Computed values

Crystal & System & Method & Remark & Initial-state oxygen 1s core-electron binding energy minus its mean value in the film without defects [eV] & O 1s BE shift (initial state only, same atom, defective minus pristine) [eV] \\
\hline
amorphous InGaZnO4 (cooled at 270 K/ps) & O atom (bonded to 2 In and 1 Ga; 3.62 Å from the defect) at interstitial H (charge +1; as a hydroxyl; nearest metals Ga at 2.6 Å, Zn at 2.7 Å, In at 2.7 Å, In at 3.0 Å and In at 3.0 Å) & r²SCAN & not checked against measurements; a learned potential made the glass; includes a lasting rearrangement of the glass; without the cell's charged background, about 0.2 eV higher per unit of positive charge; with the core hole its sign may differ & -0.16 & 0.03 \\